DFT results

Task: estimate the r2SCAN with HSE06 band edges result for interstitial Mo in Dy2O3 (Ia-3) (remark: further charges may be stable; 4f levels left out).
Answer: transition level above valence band (+3/+2) 2.88 eV, transition level below conduction band (+3/+2) 2.60 eV, transition level above valence band (+2/+1) 3.12 eV, transition level below conduction band (+2/+1) 2.37 eV, transition level above valence band (+1/0) 4.15 eV and transition level below conduction band (+1/0) 1.33 eV

Q: What does HSE06 give for a substitutional P impurity at the Si site in akimotoite (magnesium metasilicate) (No. 148)?
A: The transition level above valence band (+1/-1) is 6.04 eV and the transition level below conduction band (+1/-1) is 2.09 eV.

Task: estimate the r2SCAN+rVV10 with HSE06 band edges result for the Na self-interstitial in Na3DyCl6 (sodium dysprosium chloride) (No. 14) (remark: further charges may be stable; 4f levels left out).
Answer: transition level above valence band (+1/0) 5.49 eV and transition level below conduction band (+1/0) 1.27 eV

Task: estimate the r2SCAN+rVV10 with HSE06 band edges result for a Ca monovacancy in CaCdSn2Se4 (calcium cadmium tin selenide) (No. 10).
Answer: transition level above valence band (0/-1) 0.00 eV, transition level below conduction band (0/-1) 0.27 eV, transition level above valence band (-1/-2) 0.00 eV and transition level below conduction band (-1/-2) 0.27 eV